DFT results

When trigonal HgMgS2 (P3m1) is calculated with SevenNet-l3i5+D3(BJ) (machine-learned potential), the C44 is 13.46 GPa, the ν_H is 0.375, the isotropic aggregate V_P is 3.858 km/s, the polycrystalline shear wave velocity is 1.725 km/s and the elastic Debye temperature θ_D is 200.6 K.

We ran PET-OMat-S (machine-learned potential) on rhombohedral RuCo3Ni (R3m) and found that its C44 is 92.08 GPa, its ν_H is 0.276, its isotropic aggregate V_P is 5.920 km/s, its polycrystalline shear wave velocity is 3.292 km/s and its elastic Debye temperature θ_D is 481.8 K.